DFT results

Formula & Space group & Case & Theory & Remark & Result \\
\hline
second transition state of the Si-N bond-breaking wet-etch reaction of Si(NH$_2$)$_2$F-NHSiH$_3$ (SiN_x cluster model) with aqueous HF$_2$⁻ & - & 4 further explicit waters, etchant at 1 mol/L, associative path; at this point: H transfer & ωB97M-V/SMD//B3LYP-D4 & - & Si-N Wiberg bond order (bond to the leaving group) 0.76; intrinsic atomic orbital charge on the central Si 1.84 e; intrinsic atomic orbital charge on the leaving N -1.19 e \\
CH$_3$CH(CH$_3$)NCH$_2$ adsorbate on a Ni/Si-terminated NiSi(010) slab (bulk axes b < a < c) & - & - & rev-vdW-DF2 & this method missed its lab check & adsorption energy (negative if bound) -2.52 eV; formation energy (against CH4(g), NH3(g) and H2(g)) 1.65 eV \\
amorphous HfO2 with 6.7 OH per nm² & - & reaction [CHO2]* + HfCl4 → Cl* + [CHO2]HfCl3* at a full inhibitor layer of HCOOH (bound by HCOOH + OH* → CHO2* + H2O; 6.7 per nm²), less one molecule per cell,, 1.19 nm² cell & ωB97M-V//r2SCAN+rVV10 & not checked against measurements; from a constrained structure, not a true saddle; one patch of a glass that a learned potential made & transition-state energy (relative to the separated reactants) -1.13 eV; activation barrier (from the adsorbed state) 0.25 eV \\
C_S–V_S complex with both defects in the same S plane of free-standing monolayer 2H-MoS$_2$ & - & - & r2SCAN+rVV10 & such values missed their lab check & transition level above valence band (-1/-2) 2.18 eV; transition level below conduction band (-1/-2) -0.41 eV; transition level relative to the vacuum level (-1/-2) -3.98 eV \\
F-loss channel forming MoF(OH)⁻ in DEA to gaseous MoF$_2$(OH) & - & - & PBE0-D3(BJ)//ωB97X-D3(BJ) & not checked against measurements; a ground state's spin is unsure & thermochemical threshold energy at 0 K 4.44 eV \\
otherwise clean Si(001)-(2×1) with all first-layer atoms being Ge & - & reaction BH* → B* + H* (decomposition of an adsorbed fragment; the group's H moves to a surface Ge atom that is three or more bonds from its site) bridging neighbouring atoms of two dimers in one row (Ge and Ge), 2.36 nm² cell & rev-vdW-DF2//r2SCAN+rVV10 & r2SCAN+rVV10 missed its lab check on barriers; a lower path may exist; a spin crossing wasn't calculated; a state with two lone dangling bonds may have a lower, spin-polarized form; its electronic state is in doubt; the reference surface relaxed to a lower form; the surface rearranged as it relaxed & reverse barrier 0.94 eV \\
substitutional Al on the Ga site plus added F near the a-SiO$_2$/a-InGaZnO$_4$ heterointerface (interface model 2) & - & 6.4 Å into the amorphous InGaZnO4 from interface 1 & HISS & one site in one model; the passivant doesn't stay bonded at the defect; not checked against measurements & binding energy (positive if bound) relative to a free F atom (charge 0 before and after) 1.64 eV; binding energy (positive if bound) relative to a free F atom (Fermi level at the CBM of amorphous InGaZnO4) 3.92 eV \\
silanol-terminated SiO$_2$ (α-cristobalite, (101) face) with 4.9 single ≡Si–OH sites per nm² & - & F atom (bonded to Ga) of intact adsorbed GaF3, coverage 0.61 per nm² & r2SCAN ΔSCF on r2SCAN+rVV10 geometries & not checked against measurements & core-level F 1s binding-energy shift (relative to F bonded to Ga in gaseous GaF3) -1.88 eV; initial-state part of the F 1s shift (relative to F bonded to Ga in gaseous GaF3) -1.23 eV; final-state (screening) part of the F 1s shift (relative to F bonded to Ga in gaseous GaF3) -0.65 eV \\
F-loss channel forming HfOF⁻ in DEA to gaseous HfOF$_2$ & - & - & PBE0-D3(BJ)//ωB97X-D3(BJ) & not checked against measurements & thermochemical threshold energy at 0 K 4.43 eV \\
bare Ru(0001) & - & (cyclopentadienyl)tris(dimethylamido)hafnium adsorbed, 1.01 nm² cell, gas at 10 Pa & transition-state theory on optB88-vdW//r2SCAN+rVV10 & not checked against measurements; crowded by its periodic images & log10 of the equilibrium fractional coverage by the intact molecule, ignoring reactions (250 °C) 0.0 \\
cubic InP & No. 216 & hafnium-for-indium substitution (Hf$_\text{In}$), charge +1, no free-carrier scattering, 1e20 defects/cm³ & PBEsol (partly with r2SCAN force constants) + T-matrix and Boltzmann transport & the same calculation in r2SCAN missed its lab check on dopants that give free carriers; the defect's scattering is probably a little low & mean phonon-defect scattering rate (0.5 THz) 0.092 ns⁻¹; mean phonon-defect scattering rate (1 THz) 2.7 ns⁻¹; mean phonon-defect scattering rate (1.5 THz) 31 ns⁻¹; mean phonon-defect scattering rate (2 THz) 35 ns⁻¹; mean phonon-defect scattering rate (3 THz) 4.4 ns⁻¹ \\
Cu$_2$O(100) (native Cu oxide model, 5.6 bridging OH/nm²) vs. a-SiO$_2$ (4.1 OH/nm²) & - & initial uptake of tricarbonyl(trimethylenemethane)ruthenium after the inhibitor acetylacetone (enol) (100 Pa; a full layer wherever it stays), precursor at 10 Pa & transition-state theory on HSE06-D3(BJ)//r2SCAN+rVV10 (no better than guessing on published processes) & r2SCAN+rVV10 missed its lab check on sticking probabilities; first steps on ideal surfaces, not a film's selectivity; one patch of a glass that a learned potential made; the reference surface relaxed to a lower form; the slab has a lower form; this approach missed its lab check on selectivity; uptake on oxidised Cu is rough & log10 of the uptake rate on oxidised Cu over that on SiO2 (150 °C) -20.5 \\